Calculated properties

Task: estimate the DD-r²SCANH with spin-orbit coupling result for triclinic ordered Zr$_{1.75}$Ti$_{0.25}$MoO$_{12}$P$_{2}$ (space group P1, #1).
Answer: DD-r²SCANH E$_{g}$(min. direct) − E$_{g}$(fundamental) 0.02 eV

Q: What does DFT-r2SCAN give for the (111) surface plane of orthorhombic IrCdIn (space group Pmmm, #47)?
A: The work function Φ is 4.45 eV.